{"formula": "Ga4Sb3As", "sg": "Cm", "case": "+2% biaxial strain in the (001) plane, other dimensions held", "xc": "GGA-PBE", "average distance from each atom to its closest neighbor [Å]": 2.629, "distance from antimony to the closest atom in its first coordination shell [Å]": 2.662, "largest Sb–ligand distance in the first coordination shell [Å]": 2.747}
{"formula": "Ga2V3C", "sg": "P4_132", "xc": "GGA-PBE", "magnetic moment per atom [μ_B/atom]": 0.00}
{"formula": "ZnHgCdTe3", "sg": "P3m1", "xc": "Stillinger-Weber (force field)", "average volume per atom [A^3/atom]": 31.9}
{"formula": "Cs3BrI2", "sg": "I4/mmm", "xc": "GW (G0W0@PBE)", "theoretical E_gap [eV]": 6.17}
{"formula": "Mo2Ga5", "sg": "P4/mbm", "case": "+5.4% shear strain between [100] and [001]", "xc": "SCAN", "mean density of states in a window of roughly ±0.4 eV centred on EF [states/eV per atom]": 0.439}
{"formula": "β-GaS", "sg": "P63/mmc", "case": "on the lattice of GaSe", "xc": "rev-vdW-DF2", "G_VRH [GPa]": 12.13, "VRH Young's modulus [GPa]": 26.74, "elastic modulus C11 [GPa]": 71.20, "elastic modulus C12 [GPa]": 9.91, "elastic modulus C13 [GPa]": -0.59, "lab value": "unstrained GaS (P63/mmc): C13 14.3 GPa (single crystal); unstrained GaS (β, P63/mmc): C11 157 GPa (single crystal, Brillouin scattering), C12 33.2 GPa (single crystal, Brillouin scattering)"}
{"formula": "CoFeN2", "sg": "P-4m2", "case": "+2.4% biaxial strain in the (001) plane", "xc": "PET-OMat-S (machine-learned potential)", "average volume per atom [A^3/atom]": 9.6}
{"formula": "TiSiO4", "sg": "P2_1/c", "xc": "GGA-PBE", "mean distance d_avg of the 6 nearest atoms from the Ti site [Å]": 1.962}